DFT results

PdNi<sub>4</sub>(10-11) surface in R-3m, rhombohedral, 4.4 Å film; MEAM (force field); surface energy σ: 1.8 J/m2